Calculated properties

## nitrided SiO2/Si(110), O atom (bonded to 2 Si at 1.64 to 1.65 Å with an angle of 127°; 6.1 Å into the amorphous SiO2 from the interface) in a stack
HSE results
remark: one small model of the interface
ground-state intrinsic atomic orbital (IAO) charge on the oxygen atom: -0.93 e